{"formula": "(110)-oriented cubic TiCrMnAl surface", "sg": "#216", "case": "slab thickness = 6.3 Å", "xc": "DFT-LDA", "net moment [μB per atom]": 1.14}
{"formula": "monoclinic Y6RhZn5", "sg": "#12", "case": "point defect Au_Zn (next to 8 Y and 6 Zn), 1/15 substitution", "xc": "r2SCAN meta-GGA", "lattice constant a [Å]": 5.000, "lattice constant b [Å]": 14.99, "lattice constant c [Å]": 7.076, "mean distance from the doped site to its 14 nearest neighbours [Å]": 3.304, "change in volume per atom [%]": 0.099}